Computed values

* La2O3 in non-crystalline form, over an ensemble of 5 cells of 105 atoms: r2SCAN+rVV10 (remark: a learned potential made the glass) density 6.20 g/cm³